DFT results

Calculations on ytterbium oxychloride in R-3m with PBEsol yield an energy to lift an f electron into the empty bands, in the Hubbard-I limit of 7.6 eV.

With PBEsol, we obtain for NaEuMo2O8 in I-4m2 an energy to lift an f electron into the empty bands, in the Hubbard-I limit of 8.2 eV.

Calculations on TmScTeS2 in Pmmn with PBEsol yield an energy to lift an f electron into the empty bands, in the Hubbard-I limit of 6.0 eV.

With PBEsol, we obtain for BiLu₂Sm₂Sb in I4mm an energy to lift an f electron into the empty bands, in the Hubbard-I limit of 5.7 eV.

With PBEsol, we obtain for SnPb₂Sm in P4/mmm an energy to lift an f electron into the empty bands, in the Hubbard-I limit of 6.2 eV.

Calculations on SmTlPb2 in P4/mmm with PBEsol yield an energy to lift an f electron into the empty bands, in the Hubbard-I limit of 6.2 eV.

Calculations on YbBa₂Cl₆ in P-3m1 with PBEsol yield an energy to lift an f electron into the empty bands, in the Hubbard-I limit of 3.2 eV.